DFT results

Q: What does r²SCAN+rVV10 give for the reaction O-H* + SiHMe3 → O-SiMe3* + H2 (first ligand exchange) on hydroxylated α-Al2O3(0001) with 15.3 bridging OH per nm² (periodic cell with a 1.37 nm² cross section) (remark: this method missed its lab check on barriers)?
A: The barrier height ΔE‡ referenced to the adsorbed reactant state is 1.73 eV, the transition-state energy relative to the separated reactants is 1.25 eV, the ΔE‡_rev (adsorbed products → TS) is 0.87 eV and the overall barrier height including desorption, max(E_j − E_i) over all states i and later states j is 1.73 eV.